| formula | space group | case | functional | remark | result |
|---|---|---|---|---|---|
| 2H-MoSe2 (P63/mmc) with S on 6.25% of the Se sites (2.0×10²¹ cm⁻³) | - | bulk layered crystal, periodic array of neutral dopants, at the undoped r2SCAN+rVV10 lattice, no spin-orbit coupling | HSE06 on r2SCAN+rVV10 geometries | not checked against measurements | conduction-band velocity normalised to the undoped value, after correction for supercell folding, at the energy to which one electron per dopant would fill the band 0.99; spectral weight of the unfolded conduction band at the level corresponding to one electron per dopant 98 %; fraction of conduction-band weight on sulfur at the level one electron per dopant would fill to 1.2 %; fraction of the conduction band on the replaced host atom prior to doping, at the filling level for one electron per dopant 1.0 % |
| gaseous Zr(tBu)(OMe)3⁺ | - | doublet, cation of: (tert-butyl)trimethoxozirconium | ωB97X-D3(BJ) | - | Hirshfeld charge of the zirconium atom 0.86 e; Hirshfeld charge q(tBu) 0.49 e; Hirshfeld charge per OMe ligand -0.12 e; Hirshfeld spin population ρ_spin(Zr) 0.16; Hirshfeld spin population on the tert-butyl ligand 0.83; spin population on each methoxido ligand from Hirshfeld analysis 0.01 |
| SiO2(101) (α-cristobalite, 4.9 single silanols/nm²) | - | reaction O-Sn(NMe2)2(OH)* + H2O → O-Sn(NMe2)(OH)2* + HNMe2 (co-reactant's ligand exchange; following O-H* + Sn(NMe2)4 → O-Sn(NMe2)3* + HNMe2 and then O-Sn(NMe2)3* + H2O → O-Sn(NMe2)2(OH)* + HNMe2; the grafted Sn is bonded to one O of the surface), in-plane supercell area of 1.63 nm² | transition-state theory on RPBE//r2SCAN+rVV10 | r2SCAN+rVV10 missed its lab check on barriers | lg(k/s⁻¹) for passage over the barrier from the adsorbed state at 300 °C 6.8; lg(k/s⁻¹) for passage over the barrier from the adsorbed state at 400 °C 7.6 |
| 4H-silicon carbide | - | C–F complex (C_Si–F_C), 4H polytype, charge +2, spin 1/2, on the hexagonal site of Si and the quasi-cubic site of C, about Cs symmetry, nucleus: Si with 4 C at 1.87 to 1.92 Å, 2.69 Å from the atom with the most spin, mean of 2 alike | hybrid DFT (HSE06) | the isotropic part lacks core polarization | ²⁹Si A-tensor principal component of least magnitude -67.9 MHz; ²⁹Si hyperfine parameter A2 (principal values ordered by magnitude) -69.5 MHz; ²⁹Si principal hyperfine coupling constant of largest magnitude -82.1 MHz |
| wurtzite GaN co-doped with Zn (8.33% of cation sites) and Zr (8.33% of cation sites) | - | (0001) film under +2% biaxial strain, one quasirandom Ga40Zn4Zr4N48 supercell, lowest of the unconstrained polarization-reversal paths found, 48 f.u. reversed | DFT-PBEsol | not checked against measurements | polarization reversal barrier 88.7 meV per formula unit |
| amorphous oxide of Ga and Zn in the atomic ratio 2:1 | - | O atom (bonded to 2 Ga and 1 Zn; to 2 Ga and 2 Zn without the defect; 1.79 Å from the defect) at an O vacancy (charge 0; the missing O was bonded to 3 Ga; nearest metals Ga at 1.4 Å, Ga at 2.2 Å, Ga at 2.8 Å, Zn at 3.3 Å and Ga at 3.3 Å) | HSE06 on r2SCAN geometries | such values missed their lab check; a learned potential made the glass | ¹⁷O C_Q 5.21 MHz |
| AlN (aluminum nitride) | - | Hf–Si complex (Hf_Al–Si_Al), charge +1, spin 1/2, about C1 symmetry, nucleus: Al with 4 N at 1.86 to 1.94 Å, 2.94 Å from the atom with the most spin | hybrid DFT (HSE06) | sensitive to the k-mesh; the isotropic part lacks core polarization | smallest-magnitude principal value of the ²⁷Al hyperfine tensor 0.99 MHz; aluminum-27 A-tensor principal value ranked second by magnitude -7.16 MHz; principal ²⁷Al hyperfine coupling of largest magnitude -7.47 MHz |
| hexagonal lanthanum oxide | - | Mn-on-La substitution (Mn_La), charge 0, spin 2, about C1 symmetry, nucleus: La with 7 O at 2.36 to 2.75 Å, 4.03 Å from the atom with the most spin, mean of 2 alike | PBEsol on HSE06 geometries | hardly checked against measurements for such a metal; the isotropic part lacks core polarization | isotropic part of the ¹³⁹La hyperfine tensor 3.99 MHz; ¹³⁹La dipolar hyperfine term A_dip (A∥ = A_iso + 2A_dip) 0.64 MHz |
| HfO2(001) (monoclinic, aminated, 3.8 bridging NH2 + 3.8 bridging OH per nm²) | - | O atom (in CO2; bonded to C, and to Hf of the surface) of reacted CO2 (turned into CH2NO2 (with NH2 from the slab, on Hf)), at a coverage of 0.95/nm² | HSE06 ΔSCF on r2SCAN+rVV10 geometries | not checked against measurements; the surface is metastable, as it has a lower form; other products may be lower | O 1s BE shift (reference: O attached to C in CO2 vapor) -4.98 eV |
| tetragonal strontium titanate | I4/mcm | Al–H complex (Al_Ti–H_i), charge 0, C1 but nearly Cs symmetry, atom: the defect's Al, with 6 O and 1 H as neighbours | DFT (r2SCAN) | the perfect host has unstable modes in r2SCAN | highest local vibrational mode (LVM) frequency with only this atom allowed to move 459 cm⁻¹; Einstein-oscillator wavenumber ν̃_E for one atom vibrating along its second-stiffest axis in an otherwise rigid lattice 402 cm⁻¹; ν̃_E (softest axis, all other atoms fixed) 387 cm⁻¹ |
| bixbyite In2O3 | Ia-3 | Ga on In's site next to Si on In's site, charge +1, on the In site with 6 O at 2.13 to 2.23 Å | DFT (r2SCAN) | such values missed their lab check | O 1s initial-state CLS (binding-energy scale, perfect-crystal reference) of one atom at a distance of 5.3 Å from the defect centre 0.54 eV |
| amorphous oxide of In and Ga in the atomic ratio 2:1 | - | O atom (bonded to 2 In and 1 Ga at 1.92 to 2.14 Å), no defects, quench #3 | r2SCAN with semicore states | such values missed their lab check; a learned potential made the glass | ¹⁷O C_Q 3.54 MHz |
| indium-doped silicon (Fd-3m) with a substitutional dopant concentration of 3.9×10²⁰ cm⁻³ (0.781 at.%) | - | neutral dopants in a periodic supercell, undoped r2SCAN lattice parameters, without SOC | DFT (r2SCAN) | not checked against measurements | dopant-induced energy shift of the lowest-lying state split from the valence-band edge -0.362 eV; Bloch spectral weight of the lowest level of the split VBM 20 %; ΔE on doping of the 2nd-lowest split VBM level 0.143 eV; spectral weight carried by the second-lowest component of the split valence band maximum 79 % |
| GaAs | F-43m | interstitial Zn at the perfect screw dislocation, Burgers vector 1/2⟨110⟩, line along ⟨110⟩, core structure: glide set, reconstructed with a double period, one defect per 16.0 Å of line | DFT (r2SCAN) | not checked against measurements | bulk defect level (+2/0) above Ev 0.55 eV |
| Si(100)-(2×1) slab with one OH at the same end of every dimer in a row and one H at the opposite end | - | C atom (in a molecule with no bond to the surface; bonded to 2 H, O and C) of intact adsorbed SiMe3(OEt), at a coverage of 0.85/nm² | HSE06 ΔSCF on r2SCAN+rVV10 geometries | its lab check passed, but had no case like this; the surface is metastable, as it has a lower form | C 1s binding energy (referenced to the vacuum level of the adsorbate-free surface, calibrated to one measured line) 291.84 eV |
| amorphous oxide of In and Zn in the atomic ratio 2:1 | - | In atom (bonded to 5 O at 2.05 to 2.23 Å), no defects, quench #3 | r2SCAN with semicore states | such values missed their lab check, which had only other elements; a learned potential made the glass | C_Q(¹¹⁵In) -246 MHz |
| 6-atom Sb cluster on β-Si3N4(10-10) with 4.5 NH2 and 4.5 NH per nm² | - | lowest-energy 3D or upright configuration | r2SCAN+rVV10 | - | smallest Sb-Sb separation within the cluster 2.85 Å; d_min(H_surf) 3.01 Å; net Bader charge of the cluster 0.04 e; Σm_Hirshfeld over the cluster atoms (spin only) 0.0 μB; metal–support adhesion energy of the whole cluster, with the free cluster held in its adsorbed shape (positive if bound) 0.96 eV |
| a Ge vacancy near the interface of Al2O3 on Ge(001) | - | 7.6 Å into the Ge from interface 1, the upper (001) face of Ge against Al2O3, at a site bonded to 4 Ge | DFT (r2SCAN) | one site in one model; not converged with the cell's size; the same calculation in HSE06 missed its lab check | U_eff (q = 0) 0.37 eV; U_eff (q = -1) 0.14 eV |
| single Fe atom adsorbed at the B step edge (triangular microfacet) of Rh(111) | - | - | RPBE | the same calculation in r2SCAN+rVV10 missed its lab check on barriers | terrace hopping barrier, upper terrace 0.184 eV; Ea for hopping along the step foot 0.407 eV; hopping barrier for interlayer transport down the step, measured from the upper-edge site 0.602 eV; saddle-point energy for hopping down the step relative to the terrace-diffusion saddle point 0.484 eV; interlayer diffusion barrier by the exchange (push-out) mechanism, from the upper step edge 0.358 eV; ESB for descent by exchange (descent transition state relative to terrace transition state) 0.240 eV |
| surface decomposition of AlH3Cl* to AlH3* + Cl* on the Al termination of NiAl(100) | - | - | RPBE//rev-vdW-DF2 | - | ETS − EIS, with the adsorbed reactant as initial state 0.46 eV |
| the reaction CHCHCHCC* → CCHCHCC* + H* on Ir(100) | - | - | r2SCAN+rVV10//rev-vdW-DF2 | not checked against measurements | reaction energy with each species adsorbed separately 0.13 eV |
| polar orthorhombic (Pca21) HfO2 with Sc on 12.5% of the cation sites and W on 6.25% of the cation sites | - | zero external stress, one Hf26Sc4W2O64 SQS supercell, one domain, index 1 for the long axis and 3 for the polar axis, pointing along P relative to fluorite | DFT-PBEsol | not checked against measurements | second-order elastic constant C44 85 GPa; second-order elastic constant C55 80 GPa; second-order elastic constant C66 119 GPa |
| pseudomorphic Si0.5Ge0.5 on Si(001) | - | Ge atom (bonded to 2 Si at 2.40 to 2.65 Å and 2 Ge at 2.45 to 2.51 Å; 2.1 Å from the defect's centre; 4.6 Å into the Si0.5Ge0.5 from the interface) at a Ge vacancy (charge -2; 3.5 Å into the Si0.5Ge0.5 from the interface) in a stack | HSE06 ΔSCF | atoms' shifts narrowly missed their lab check; one small model of the interface | Ge 2p core-level shift relative to the same atom in the defect-free structure -0.87 eV |
| decomposition of surface-bound BH3 to surface-bound BH2 and H on Mo(110) with 2.7 coadsorbed N(CH3)2 per nm² | - | in-plane cell area 1.12 nm² | optB88-vdW//rev-vdW-DF2 | not checked against measurements | reaction energy with each species adsorbed separately -0.24 eV |